{"compound": "Cu", "space_group": "Fm-3m, cubic", "system": "Co solute atom at the (100) surface, unreconstructed, with the step along [011], on the vicinal (9 -1 1) surface with terraces 11.4 Å wide, one Co per 7.6 Å of step", "method": "RPBE on rescaled PBEsol geometries", "remark": "the same calculation in r2SCAN+rVV10 missed its lab check", "binding energy to the step (from its best terrace site to its best step site, positive if it gathers at steps) [eV]": 0.09, "change in the step energy per length (on moving the Co from the terrace to the step) [meV/Å]": -11, "log10 of the ratio of its best step site's occupancy to its best terrace site's (dilute Boltzmann estimate at 25 °C)": 1.5, "log10 of the ratio of its best step site's occupancy to its best terrace site's (dilute Boltzmann estimate at 200 °C)": 1.0, "log10 of the ratio of its best step site's occupancy to its best terrace site's (dilute Boltzmann estimate at 400 °C)": 0.7}
{"compound": "Co", "space_group": "Fm-3m, cubic", "system": "In solute atom at the (111) surface, unreconstructed, with the B step (close-packed, with a triangular microfacet), on the vicinal (332) surface with terraces 11.3 Å wide, one In per 7.3 Å of step", "method": "r2SCAN+rVV10 on rescaled PBEsol geometries", "remark": "this method missed its lab check", "binding energy to the step (from its best terrace site to its best step site, positive if it gathers at steps) [eV]": 0.38, "change in the step energy per length (on moving the In from the terrace to the step) [meV/Å]": -51, "log10 of the ratio of its best step site's occupancy to its best terrace site's (dilute Boltzmann estimate at 25 °C)": 6.5, "log10 of the ratio of its best step site's occupancy to its best terrace site's (dilute Boltzmann estimate at 200 °C)": 4.1, "log10 of the ratio of its best step site's occupancy to its best terrace site's (dilute Boltzmann estimate at 400 °C)": 2.9}